formula  symmetry  case  method  remark  isotropic hyperfine coupling constant of ¹⁷⁷Hf [MHz]  dipolar ¹⁷⁷Hf hyperfine coupling constant T (A∥ = a_iso + 2T) [MHz]
monoclinic hafnium dioxide  #14  pair made of a Ta atom occupying a Hf lattice site and an In atom occupying a Hf lattice site, charge +1, spin 1/2, about C1 symmetry, nucleus: Hf with 7 O at 2.03 to 2.20 Å, 2.14 Å from the atom with the most spin  DD-PBE0 on HSE06 geometries  the isotropic part lacks core polarization  -18.4  -0.74